We ran HSE06 on a (11-20)-oriented surface of ordered Rb₂S₀.₅Se₀.₅ (R-3m, rhombohedral) (5.5 Å film) and found that its avg. NN distance r_NN is 3.260 Å, its distance between the top and bottom atomic planes of the slab is 2.986 Å and its smallest interatomic separation is 3.218 Å.
When Zn substituting for Cu in RbK3Cu2As2 (Pm) (1 in 8) is calculated with HSE06 (remark: doubtful), the net spin magnetization integrated over the cell is 0.000 μ_B and the maximum spin magnetic moment on a single atom is 0.000 μ_B.